DFT results

| Crystal | System | Theory | Remark | Highest harmonic wavenumber [cm-1] |
|---|---|---|---|---|
| aqueous species VO₂(C₃H₄O₄)(H₂O)₃⁺ | distorted octahedral, singlet, ligand bound by 1 carboxyl O, protonated at carboxyl O ×2; ligand, in any protonation state: malonate | B3LYP-D4/C-PCM with no outer waters | - | 3829 |
| RuF₆²⁻ ion in water solution | spin-1 octahedral complex | B3LYP-D4/C-PCM with no outer waters | - | 571 |
| [Ti(C₆H₇O₇)(OH)(H₂O)₃]²⁺(aq) | distorted octahedral, singlet, ligand bound by 1 alcohol O and 1 carboxyl O, protonated at carboxyl O ×3; ligand, in any protonation state: citrate | B3LYP-D4/C-PCM with no outer waters | - | 3804 |
| neutral complex [Al(C₆H₅O₇)(H₂O)₃] in water | octahedral, singlet, ligand bound by 1 alcohol O and 2 carboxyl O, protonated at carboxyl O; ligand, in any protonation state: citrate | B3LYP-D4/C-PCM with no outer waters | - | 3814 |
| aqueous species Ni(H₂PO₄)(H₂O)₅⁺ | octahedral, triplet, ligand bound by 1 phosphoryl O, protonated at phosphoryl O ×2; ligand, in any protonation state: phosphate | B3LYP-D4/C-PCM with no outer waters | - | 3824 |
| aqueous [Ir(NH3)2(H2O)4]⁴⁺ | octahedral, doublet | B3LYP-D4/C-PCM with no outer waters | - | 3739 |
| aqueous [SbF(OH)5]⁻ | octahedral, singlet | B3LYP-D4/C-PCM with no outer waters | - | 3775 |
| aqueous [Si(C2H4NO2)(OH)3] | trigonal bipyramidal, singlet, ligand bound by 1 O on N and 1 carbonyl O, protonated at amide N; ligand, in any protonation state: acetohydroxamate | B3LYP-D4/C-PCM with no outer waters | - | 3826 |
| [Si(C₆H₆O₇)(OH)₃]- (solvent: water) | trigonal bipyramidal, singlet, ligand bound by 1 alcohol O and 1 carboxyl O, protonated at carboxyl O ×2; ligand, in any protonation state: citrate | B3LYP-D4/C-PCM with no outer waters | - | 3825 |
| aqueous [Cu(CHN4)(H2O)2] | T-shaped, singlet, ligand bound by 1 ring N; ligand, in any protonation state: tetrazolate | B3LYP-D4/C-PCM with no outer waters | a structure keeps a stray imaginary mode | 3813 |